1. BaCaNH [P63mc], +2.4% uniaxial strain along [0001], other dimensions held: r2SCAN meta-GGA (remark: doubtful: two programs disagree under PBEsol) mean electron effective mass 2.81 m_e
2. monoclinic Ag3Rb2KO6 [C2/m, no. 12], C2/m order with 67% unlike pairs: vdW-DF-cx mean electron effective mass 0.75 m_e